Calculated properties

* Y$_{2}$ScIn [P2$_{1}$/m, no. 11]: r2SCAN magnetic moment 0.00 μB per atom
* stannite Cu$_{2}$CdGeTe$_{4}$: r²SCAN+rVV10 computed direct band gap 0.18 eV
* Sc2Rh5Si [Cmmm]: r2SCAN ρ 9.04 g/cm³, E$_{hull}$ (compound itself excluded from the hull) 14 meV/atom, cohesive energy 5.91 eV/atom, density of states at the Fermi level 0.49 per eV per atom
* YNi$_{2}$Ga [P6$_{3}$/mmc, no. 194], (10$\bar{1}$3) facet, treated as non-magnetic: r²SCAN+rVV10 WF 3.80 eV
* La$_{3}$IrCu$_{5}$ [P$\bar{6}$m2, no. 187], (11$\bar{2}$6) facet: r2SCAN WF 3.06 eV
* Ta$_{2}$Nb [P$\bar{3}$m1, no. 164]: r2SCAN formation energy from the elements -0.01 eV/atom
* Fe$_{2}$MnAl [I4/mmm, no. 139]: r²SCAN, by a search for non-collinear orders net moment μ$_{net}$ with unconstrained spin directions 0.00 μB per formula unit
* Mg$_{8}$FeAl$_{15}$O$_{32}$ [R$\bar{3}$m, no. 166]: r2SCAN formation energy from the elements -3.17 eV/atom
* Er$_{2}$ZnS$_{4}$ [Pnma, no. 62]: r2SCAN formation energy of the most stable exchange antisite pair 1.99 eV
* Ti$_{8}$GaC$_{4}$ [I4/m, no. 87]: PBEsol bulk elastic modulus 153 GPa
* Zr$_{2}$AlSi$_{2}$ [Immm, no. 71], (121) facet: r2SCAN WF 3.82 eV
* zircon-type yttrium chromate(V): r2SCAN formation energy from the elements -2.83 eV/atom
* Cu$_{2}$ZnSiTeSe$_{3}$ [P1, no. 1], (101) facet: r2SCAN specific surface energy 0.41 J/m2
* Ba$_{4}$LaO$_{5}$ [I4, no. 79]: r2SCAN ρ 6.29 g/cm³, E$_{hull}$ (compound itself excluded from the hull) 28 meV/atom, cohesive energy 5.46 eV/atom, density of states at the Fermi level 0.21 per eV per atom
* ScMnSi2 [Pbam]: r2SCAN G-modulus 95 GPa, E 220 GPa
* SiPN3 [P21]: the study of doping limits (r²SCAN, against HSE06's band edges) upper limit of the Fermi level under n-type doping, measured down from the CBM 2.30 eV, E$_{F}$ − E$_{V}$ at the p-type doping limit 2.00 eV
* ZrTiAs [I4/mmm, no. 139], (001) facet: the study of adsorption in the RPA (on RPBE's orbitals and structures) RPA energy of atop CO relative to its most stable non-atop site 0.27 eV
* rhombohedral K$_{2}$Sn$_{2}$O$_{3}$: G0W0 from r²SCAN one-shot GW band gap 2.51 eV
* InGaSe$_{3}$ [P6$_{1}$, no. 169]: r²SCAN+rVV10, without spin-orbit coupling, over all directions conduction-band effective mass 0.17 m_0
* TaNbW$_{2}$B$_{4}$ [Pmm2, no. 25]: r2SCAN average volume per atom 10.8 Å³ per atom
* Mn$_{3}$ZnC [Pm$\bar{3}$m, no. 221]: r2SCAN average volume per atom 12.5 Å³ per atom
* Zr$_{3}$BiTe [P4/nmm, no. 129]: r²SCAN+rVV10 magnetic moment 0.00 μB per atom
* fcc thallium, (100) facet: r2SCAN specific surface energy 0.37 J/m2 [lab value: Tl (phase not stated): mean surface energy 0.562 J/m² (525 to 559 K)]
* Ta$_{4}$Nb$_{3}$V [P4/mmm, no. 123]: r2SCAN average volume per atom 17.6 Å³ per atom
* LaPt$_{2}$Zn$_{9}$ [I4$_{1}$/amd, no. 141], (110) facet: r2SCAN WF 3.62 eV
* TlCuHfSe$_{3}$ [Cmcm, no. 63], neutral missing Se atom ($\mathrm{v_{Se}}$): r²SCAN+rVV10 ΔM$_{tot}$ per vacancy 0.00 μ_B
* ZnMnSnO$_{4}$ [P4$_{1}$22, no. 91], (112) facet: r²SCAN+U specific surface energy 1.14 J/m2
* Ca7MgV8O16 [C2/m], (100) surface: r2SCAN (remark: may be polar) specific surface energy 1.03 J/m2
* Hf3NiSi3 [C2/m], (20-1) surface, slab: large: the study of adsorption in BEEF-vdW (on RPBE's structures) BEEF-vdW ensemble uncertainty in the H adsorption energy 0.11 eV
* Hf$_{5}$Al$_{3}$N [P6$_{3}$/mcm, no. 193], (20$\bar{2}$1) facet: r2SCAN specific surface energy 2.17 J/m2
* BaInBi [Pnma]: r²SCAN+rVV10 formation energy from the elements -0.72 eV/atom
* Pd8Pb [I4/mmm], (301) surface: RPBE RPBE adsorption energy of H -0.47 eV